| compound | space group | case | method | result |
|---|---|---|---|---|
| MgHgTe2 | Pmn21 | - | a photovoltaic cell's simulation (drift-diffusion, with HSE06's gap and AMSET on r2SCAN's bands) | laser power converter efficiency at a wavelength of 450 nm 25.5 %; PV cell fill factor under monochromatic laser light at 450 nm 81 %; zero-bias spectral responsivity (SR) at a laser wavelength of 450 nm 361 mA/W; PV cell open circuit voltage under laser light (λ = 450 nm) 0.87 V |
| chalcopyrite MgSiAs2 | I-42d | light: 450, lifetime: 1, gap: HSE06, bands: semilocal | a photovoltaic cell's simulation (drift-diffusion, with HSE06's gap and AMSET on r2SCAN's bands) | laser power converter efficiency at a wavelength of 450 nm 40.0 %; PV cell open circuit voltage under laser light (λ = 450 nm) 1.31 V; zero-bias spectral responsivity (SR) at a laser wavelength of 450 nm 360 mA/W; PV cell fill factor under monochromatic laser light at 450 nm 85 % |
| SrZnAsF | P4/nmm | - | a photovoltaic cell's simulation (drift-diffusion, with HSE06's gap and AMSET on r2SCAN's bands) | laser power converter efficiency at a wavelength of 450 nm 21.34 %; PV cell fill factor under monochromatic laser light at 450 nm 73 %; zero-bias spectral responsivity (SR) at a laser wavelength of 450 nm 316 mA/W; PV cell open circuit voltage under laser light (λ = 450 nm) 0.92 V |